Compound  Space group  Case  Theory  Remark  Result
theta-Al2O3  C2/m  Hf on Al's site, charge 0, spin 1/2, on the Al site with 6 O at a mean 1.93 Å, about Cs symmetry, nucleus: Al with 4 O at 1.76 to 1.79 Å, 3.0 Å from the atom with the most spin, mean of 2 alike  HSE  -  Voronoi spin population of the atom 0.087 electrons; atomic s spin population ρ_s (PAW sphere) 0.002 electrons; local p-channel spin population (PAW-sphere projection) 0.009 electrons; integrated d spin density inside the atomic PAW sphere 0.010 electrons
bixbyite In₂O₃  -  oxygen-site arsenic, total spin moment of 0 μB in the +3 charge state and 1 μB in the +2 charge state, with a metastable structure in the +3 charge state  HISS + one-dimensional multiphonon theory with HSE06 coupling  it has rearranged away from the named sites; a lower electronic state was found; one charge is never the lowest (negative U); one vibration describes it poorly; from an extrapolated curve; other routes probably dominate; such values missed their lab check badly, and real capture can be far faster  σ_n(T = 300 K) for direct multiphonon capture of an electron at a defect of charge +3 3.4e-20 cm²
amorphous In-Ga-Zn-O (In:Ga:Zn = 2:3:1)  -  O atom (of a hydroxyl; neighbours In at 2.20 Å (which has 6 O), In at 2.24 Å (5 O), In at 2.26 Å (5 O); H at 0.980 Å; 0.98 Å from the defect) at interstitial H (charge +1; as a hydroxyl; nearest metals Zn at 2.5 Å, Ga at 2.6 Å, In at 2.6 Å, In at 2.7 Å and In at 2.7 Å)  LAK on r²SCAN geometries  such values missed their lab check; a learned potential made the glass  ¹⁷O quadrupolar coupling constant C_Q -5.60 MHz; quadrupolar asymmetry parameter η_Q 0.16
IrAl  Pm-3m  Fe migration by the vacancy mechanism, on Ir's site, paired with a vacancy of Ir  r²SCAN  this method missed its lab check; the ideal crystal is unstable in this method; may not be converged with the cell's size; an upper bound  activation energy of diffusion at a fixed vacancy concentration 5.07 eV
reaction Si2H6* → 2 SiH3* on Ni/Si-terminated NiSi(111) precovered with 1.9 Me-amd per nm²  -  1.54 nm² cell, Me-amd: N,N'-dimethylacetamidinate  RPBE//rev-vdW-DF2  the search may have missed a lower arrangement of the layer; the barrier may be far too high, as the top wasn't joined to the reactant; getting through the layer probably has a higher barrier; no saddle, as the path falls straight to the products  top of the proposed energy profile, with the gas-phase reactant as the zero of energy 1.01 eV
the aqueous cleavage of the Si-Br bond of SiH3-Br by water (helped by HF)  -  3 further explicit waters, etchant at 1 mol/L, associative path  ωB97M-V/SMD//B3LYP-D4  this method missed its lab check; another of the molecules may react from a side branch more easily; another path, with a much lower barrier, may be taken instead; rough, as its top isn't a saddle  maximum Gibbs energy rise from the reactants or any minimum to a later transition state at 25 °C 30.0 kJ/mol; log10 of the pseudo-first-order Eyring rate constant per bond in s⁻¹ at 25 °C and 1 mol/L etchant 7.5
rutile TiO2  P42/mnm  Co on Ti's site, charge -1, spin 2, about D2h symmetry, nucleus: Co with 6 O at 1.97 to 2.01 Å, part of the defect and with the most spin  DD-PBE0 on HSE06 geometries  the ground state is unsure  Voronoi spin population of the atom 3.098 electrons
amorphous In-Ga-Zn-O (In:Ga:Zn = 1:4:1)  -  Ga atom (with a share of the trapped electrons; neighbours O at 1.87, 1.94 and 1.95 Å; nearest metal Ga at 2.46 Å; 1.35 Å from the defect) at an O vacancy (charge 0; the missing O was bonded to 3 Ga; nearest metals Ga at 1.4 Å, Ga at 1.7 Å, Ga at 2.0 Å, Ga at 3.3 Å and Ga at 3.7 Å)  r²SCAN  not checked against measurements; a learned potential made the glass; includes a lasting rearrangement of the glass; with the core hole its sign may differ  initial-state Ga 1s core-level shift (CLS) from the mean Ga binding energy in the defect-free film 0.30 eV; Ga 1s binding energy shift in the initial-state approximation, relative to the same atom without the defect 0.41 eV